First-principles data

* low-density non-crystalline InGaZnO4 (mass density 5.53 g/cm³), In atom (bonded to 6 O; to 5 O without the defect; 3.80 Å from the defect) at interstitial H (charge -1; as H on metal; nearest metals Ga at 1.6 Å, Zn at 1.7 Å, Ga at 3.1 Å, Ga at 3.1 Å and Ga at 3.1 Å): LAK on r²SCAN geometries (remark: such values missed their lab check, which had only other elements; a learned potential made the glass; usually not the lowest form at this charge) nuclear quadrupole interaction constant C_Q(¹¹⁵In) 275 MHz